Simulation summary

r2SCAN run on CuZn2GaS4 (I-42m), neutral Cu vacancy, copper chemical potential at its upper limit finished: ΔEf without atomic relaxation = 1.09 eV